DFT results

Compound & Symmetry & System & Theory & Result & experiment \\
\hline
rutile (titania) & - & (100) slab, 11.6 Å film & DFT-LDA & theoretical min. direct gap 1.951 eV & bulk TiO2 (rutile, P42/mnm): smallest direct gap = 3.2 eV \\
rhombohedral InGaPAs & R3m, rhombohedral & (11-20) slab, 6.2 Å film & MACE-MPA-0 (machine-learned potential) & specific surface energy 0.52 J m⁻² & - \\